DFT results

r2SCAN predicts that SrIrPdIn2 (P4/nmm) has a lightness in the CIE L*a*b* color space of 81, a color coordinate a* of 1, a CIELAB b* of 4 and a C*_ab of 5.
r2SCAN predicts that Ag3Li4RbF12 (Im-3) has an orbital-resolved DOS at E_F for Ag 4d (eV⁻¹ per Ag atom) of 2.27 and an orbital-resolved DOS at E_F for F 2p (eV⁻¹ per F atom) of 0.68.